DFT results

Na6Ag7 [R-3m]; r2SCAN+rVV10; shear modulus μ: 16 GPa; Young's modulus E: 43 GPa
KAuSe [Cmcm]; r2SCAN+rVV10; shear modulus μ: 9 GPa; Young's modulus E: 24 GPa